Simulation summary

According to optB88-vdW, BaSrCoGe (Pm, monoclinic) (1 + 1 superlattice) (remark: doubtful: it includes the strain energy of another functional's geometry) has an energy of formation of -0.28 eV per atom.
At the DFT (PBEsol) level, vanadium antimonide (P6/mmm, hexagonal) shows an energy of formation of -0.16 eV per atom.